First-principles data

With rev-vdW-DF2, we obtain for the band of the O-H stretch of hydrogen-bonded OH bonded to Si (one mode per cell) at the reacting site after the step O-Hf(OMe)3* → O-HfH(OMe)2* + H2C=O (earlier: Hf(OMe)4 monomer binds at O-H and loses OMe as MeOH) on (101)-oriented alpha-cristobalite SiO2 with 4.9 Q3 Si-OH surface sites per nm² (slab model with a cell area of 1.6 nm²) (remark: the product may have lower forms) a mean bond distance of the stretching bonds of 1.000 Å.